GFN1-xTB (tight binding) gives WNbS2Se2 (No. 156) a mean density of states in a window of roughly ±0.2 eV centred on EF of 0.769 states/eV per atom.
DFT (LDA) predicts that TiPdNi2Ge4 (Pm) has a mean density of states in a window of roughly ±0.2 eV centred on EF of 0.641 states/eV per atom.
DFT-PBE predicts that V2Ti2Si3Ge (No. 47) has a mean density of states in a window of roughly ±0.2 eV centred on EF of 0.663 states/eV per atom.
DFT (LDA) gives WZrC2 (No. 25) a mean density of states in a window of roughly ±0.2 eV centred on EF of 0.740 states/eV per atom and an average Fermi velocity of 3.045 10⁵ m/s.
DFT-r2SCAN gives FeMgO2 (No. 166) (+3% uniaxial strain along [1-100]) a mean density of states in a window of roughly ±0.2 eV centred on EF of 0.422 states/eV per atom, an average Fermi velocity of 1.991 10⁵ m/s, a spin polarization P close to the Fermi level of -100 % and a highest spin magnetic moment among all atomic sites of 3.644 μB.
DFT (LDA) predicts that FeCrSiGe (P21) (-0.5% biaxial strain in the (100) plane) has a mean density of states in a window of roughly ±0.2 eV centred on EF of 0.836 states/eV per atom, a spin polarization P close to the Fermi level of -22.82 % and a highest spin magnetic moment among all atomic sites of 0.834 μB.
DFT-PBEsol predicts that V2WTi (Fm-3m) (on the lattice of V2WMo) has a mean density of states in a window of roughly ±0.2 eV centred on EF of 1.639 states/eV per atom and an average Fermi velocity of 3.860 10⁵ m/s.
DFT-PBE gives Al3CdPd2 (No. 42) (on the lattice of Pd2InAl3) a mean density of states in a window of roughly ±0.2 eV centred on EF of 0.407 states/eV per atom.
DFT-r2SCAN gives NbN (Fm-3m) (at 8 GPa) a mean density of states in a window of roughly ±0.2 eV centred on EF of 0.423 states/eV per atom and an average Fermi velocity of 9.007 10⁵ m/s.
TPSS predicts that TaBiPb2O6 (No. 123) has a mean density of states in a window of roughly ±0.2 eV centred on EF of 0.171 states/eV per atom.
DFT-PBE predicts that TiBa2Te4 (No. 139) (remark: doubtful) has a mean density of states in a window of roughly ±0.2 eV centred on EF of 0.188 states/eV per atom.
DFT-PBEsol gives V2GeO (No. 65) a mean density of states in a window of roughly ±0.2 eV centred on EF of 0.734 states/eV per atom.